Simulation summary

## Co3Mn2Ni2Pt (Cmmm)
DFT-r2SCAN results
net magnetization: 1.84 μB per atom

## CoCu2Pt (I4/mmm)
DFT-r2SCAN results
net magnetization: 0.60 μB per atom